Calculated properties

AlIn2GaP4 (Pm) was studied in DFT-LDA (remark: doubtful: it includes the strain energy of another functional's geometry), where its energy of mixing from In3GaP4 and Al3GaP4 in the Pm structure equals -2.894 meV/atom.